- Cu2O, doped with 10^19.6 cm⁻³ Li, grown at 900 °C with anion share 0 and 10^0 bar of hydrogen: VASP (PBEsol) (remark: hydrogen from H2 or its compound with the anion, whichever gives it the lower chemical potential) acceptor level 0.145 eV
- MgSO4 (magnesium sulfate) [Cmcm]: r²SCAN density 3.02 g/cm³, energy above competing phases -79 meV/atom, cohesive energy 4.79 eV/atom; vs experiment: density = 2.93 g/cm³; MgSO4 (phase not stated): cohesive energy = 4.668 eV per atom (from formation enthalpy)
- Pd5SbP [P4/mmm]: BEEF-vdW formation energy -0.4 eV/atom
- Pt overlayer on Re/Ru(0001) held at 0 °C: RPBE energies in a Boltzmann average over cells with 0 to 3 CO CO coverage 0.25 ML